Simulation summary

Task: estimate the GGA-PBEsol result for the (010) surface of W2GeSi3 (space group Cmmm) (4.0 Å film).
Answer: mean nearest-neighbor separation 2.518 Å, separation of the film's two opposite outermost atomic planes 2.786 Å and minimum atomic pair distance r$_{min}$ 2.424 Å

Q: What does GGA-PBEsol give for a (001)-oriented rocksalt titanium mononitride surface (space group Fm$\bar{3}$m) (14.7 Å thick)?
A: The mean nearest-neighbor separation is 2.066 Å, the separation of the film's two opposite outermost atomic planes is 12.73 Å and the minimum atomic pair distance r$_{min}$ is 1.981 Å.

Task: estimate the GGA-PBEsol result for the (11-20) surface of GaAlPSb (space group P3m1) (4.1 Å film).
Answer: mean nearest-neighbor separation 2.376 Å, separation of the film's two opposite outermost atomic planes 3.006 Å and minimum atomic pair distance r$_{min}$ 2.288 Å

Q: What does r2SCAN meta-GGA give for a (111)-oriented AuCu3-type LuGa$_3$ surface (9.6 Å thick)?
A: The mean nearest-neighbor separation is 2.869 Å, the separation of the film's two opposite outermost atomic planes is 7.510 Å and the minimum atomic pair distance r$_{min}$ is 2.819 Å.

Q: What does GGA-PBEsol give for a film with its surfaces parallel to the (0001) planes of elemental antimony (about 7 Å thick, with tin in place of the outermost antimony)?
A: The mean nearest-neighbor separation is 2.865 Å, the z$_{max}$ − z$_{min}$ of the atomic positions is 5.203 Å and the minimum distance d$_{min}$ from a substitution site to any atom in the rest of the slab is 2.865 Å.

Q: What does r2SCAN+rVV10 give for a sheet of 2H-WS2 (space group P63/mmc) (1 layer)?
A: The mean nearest-neighbor separation is 2.408 Å, the z$_{max}$ − z$_{min}$ of the atomic positions is 3.127 Å and the a is 3.173 Å.

Q: What does GGA-PBE give for a (100)-oriented LaCu$_2$Ge$_2$ surface (space group I4/mmm) (6.4 Å thick)?
A: The mean nearest-neighbor separation is 2.595 Å, the separation of the film's two opposite outermost atomic planes is 4.577 Å and the minimum atomic pair distance r$_{min}$ is 2.435 Å.

Q: What does GGA-PBEsol give for a film with its surfaces parallel to the (0001) planes of metallic rhodium (about 11 Å thick, with palladium in place of the outermost rhodium)?
A: The mean nearest-neighbor separation is 2.666 Å, the z$_{max}$ − z$_{min}$ of the atomic positions is 8.752 Å and the minimum distance d$_{min}$ from a substitution site to any atom in the rest of the slab is 2.724 Å.

Q: What does GGA-PBE give for a (010)-oriented C$_2$GeSi$_5$ surface (space group Cm) (14.2 Å thick)?
A: The mean nearest-neighbor separation is 1.901 Å, the separation of the film's two opposite outermost atomic planes is 13.27 Å and the minimum atomic pair distance r$_{min}$ is 1.541 Å.

Q: What does GGA-PBEsol give for the (11-20) surface of TiWCP (space group R3m) (7.8 Å film)?
A: The mean nearest-neighbor separation is 2.163 Å, the separation of the film's two opposite outermost atomic planes is 6.758 Å and the minimum atomic pair distance r$_{min}$ is 2.010 Å.

Task: estimate the PBE+D3(BJ) result for a sheet of BiSb3Se3Te3 (space group Cm) (1 layer).
Answer: mean nearest-neighbor separation 2.868 Å, z$_{max}$ − z$_{min}$ of the atomic positions 7.421 Å, a 4.151 Å and lattice constant b 7.186 Å

Task: estimate the GGA-PBEsol result for the (10-10) surface of AlIn2Ga3As6 (space group P31m) (12.3 Å film).
Answer: mean nearest-neighbor separation 2.475 Å, separation of the film's two opposite outermost atomic planes 10.72 Å and minimum atomic pair distance r$_{min}$ 2.424 Å

Q: What does GGA-PBEsol give for a (11$\bar{2}$0)-oriented Si$_2$CGe surface (space group R3m) (7.0 Å thick)?
A: The mean nearest-neighbor separation is 2.000 Å, the separation of the film's two opposite outermost atomic planes is 6.522 Å and the minimum atomic pair distance r$_{min}$ is 1.817 Å.

Task: estimate the GGA-PBE result for a (010)-oriented palladium diselenide surface (space group Pa$\bar{3}$) (12.5 Å thick).
Answer: mean nearest-neighbor separation 2.480 Å, separation of the film's two opposite outermost atomic planes 11.07 Å and minimum atomic pair distance r$_{min}$ 2.409 Å

Q: What does PBE+D3(BJ) give for a 2D sheet of ZrSnSe$_4$ (space group P2/m) (2-layer slab)?
A: The mean nearest-neighbor separation is 2.690 Å, the z$_{max}$ − z$_{min}$ of the atomic positions is 9.294 Å and the average interlayer spacing is 6.085 Å.

Task: estimate the GGA-PBEsol result for a (100)-oriented monoclinic AlGaO$_3$ surface (11.8 Å thick).
Answer: mean nearest-neighbor separation 1.810 Å, separation of the film's two opposite outermost atomic planes 9.857 Å and minimum atomic pair distance r$_{min}$ 1.761 Å

Task: estimate the GGA-PBE result for a (111)-oriented gold surface (space group Im$\bar{3}$m) (8.6 Å thick).
Answer: mean nearest-neighbor separation 2.766 Å, separation of the film's two opposite outermost atomic planes 6.973 Å and minimum atomic pair distance r$_{min}$ 2.737 Å

Task: estimate the GGA-PBEsol result for a (100)-oriented CaNi$_2$Si$_2$ surface (space group I4/mmm) (7.9 Å thick).
Answer: mean nearest-neighbor separation 2.377 Å, separation of the film's two opposite outermost atomic planes 6.130 Å and minimum atomic pair distance r$_{min}$ 2.213 Å

Task: estimate the GGA-PBEsol result for the (010) surface of Cu2CdSnO4 (space group C2/m) (8.1 Å film).
Answer: mean nearest-neighbor separation 1.901 Å, separation of the film's two opposite outermost atomic planes 6.711 Å and minimum atomic pair distance r$_{min}$ 1.792 Å

Task: estimate the GGA-PBEsol result for a (100)-oriented RuNbO$_4$ surface (space group Cmmm) (9.7 Å thick).
Answer: mean nearest-neighbor separation 1.944 Å, separation of the film's two opposite outermost atomic planes 8.894 Å and minimum atomic pair distance r$_{min}$ 1.835 Å

Q: What does GGA-PBEsol give for a (010)-oriented tantalum(V) oxide surface (space group Pmmn) (13.0 Å thick)?
A: The mean nearest-neighbor separation is 1.920 Å, the separation of the film's two opposite outermost atomic planes is 10.97 Å and the minimum atomic pair distance r$_{min}$ is 1.872 Å.

Q: What does DFT-LDA give for a (11$\bar{2}$0)-oriented LiAlPI surface (space group R3m) (4.2 Å thick) (remark: doubtful: the cells may differ in a second way, such as a distortion that only some of them made, so their differences needn't come from the stated change)?
A: The mean nearest-neighbor separation is 2.381 Å, the separation of the film's two opposite outermost atomic planes is 4.587 Å and the minimum atomic pair distance r$_{min}$ is 2.237 Å.

Task: estimate the r2SCAN meta-GGA result for a (100)-oriented YScInN$_3$ surface (space group C2/m) (4.9 Å thick).
Answer: mean nearest-neighbor separation 2.262 Å, separation of the film's two opposite outermost atomic planes 3.264 Å and minimum atomic pair distance r$_{min}$ 2.152 Å

Task: estimate the GGA-PBE result for the (100) surface of CuBiOTe (space group P4/nmm) (4.1 Å film).
Answer: mean nearest-neighbor separation 2.289 Å, separation of the film's two opposite outermost atomic planes 2.489 Å and minimum atomic pair distance r$_{min}$ 2.123 Å

Q: What does r2SCAN meta-GGA give for a (110)-oriented TiNbRuAl$_2$ surface (space group I4mm) (4.3 Å thick)?
A: The mean nearest-neighbor separation is 2.566 Å, the separation of the film's two opposite outermost atomic planes is 2.688 Å and the minimum atomic pair distance r$_{min}$ is 2.447 Å.

Task: estimate the GGA-PBE result for a (110)-oriented BaPbSO$_6$ surface (space group F$\bar{4}$3m) (8.8 Å thick) (remark: doubtful: the cell's symmetry or starting geometry may have kept it from a lower structure).
Answer: mean nearest-neighbor separation 1.856 Å, separation of the film's two opposite outermost atomic planes 7.938 Å and minimum atomic pair distance r$_{min}$ 1.597 Å

Task: estimate the GGA-PBEsol result for a 2D sheet of Sn$_4$TeS$_5$Se$_2$.
Answer: mean nearest-neighbor separation 2.619 Å, z$_{max}$ − z$_{min}$ of the atomic positions 3.433 Å, a 3.711 Å, lattice constant b 12.95 Å, mean separation ⟨d⟩ between sulfur and its 3 closest neighbors 2.580 Å and mean separation ⟨d⟩ between tellurium and its 3 closest neighbors 2.906 Å

Q: What does GGA-PBEsol give for a (010)-oriented PtNiGe$_2$ surface (space group P2$_1$/m) (3.6 Å thick)?
A: The mean nearest-neighbor separation is 2.411 Å, the separation of the film's two opposite outermost atomic planes is 2.722 Å and the minimum atomic pair distance r$_{min}$ is 2.380 Å.

Task: estimate the GGA-PBEsol result for a (001)-oriented Ta$_2$NbGe$_6$ surface (space group C222) (20.2 Å thick).
Answer: mean nearest-neighbor separation 2.623 Å, separation of the film's two opposite outermost atomic planes 18.40 Å and minimum atomic pair distance r$_{min}$ 2.553 Å

Q: What does GGA-PBE give for a (100)-oriented titanium monosilicide surface (space group Cmmm) (3.6 Å thick)?
A: The mean nearest-neighbor separation is 2.666 Å, the separation of the film's two opposite outermost atomic planes is 2.001 Å and the minimum atomic pair distance r$_{min}$ is 2.666 Å.

Task: estimate the PBE+D3(BJ) result for a 2D sheet of Ga$_2$TeSe (space group Cm) (1-layer).
Answer: mean nearest-neighbor separation 2.513 Å, z$_{max}$ − z$_{min}$ of the atomic positions 3.443 Å, a 3.932 Å and lattice constant b 9.892 Å

Task: estimate the rVV10 result for a 2D sheet of WSeTe (space group P$\bar{3}$m1) (1-layer).
Answer: mean nearest-neighbor separation 2.644 Å, z$_{max}$ − z$_{min}$ of the atomic positions 3.532 Å and a 3.469 Å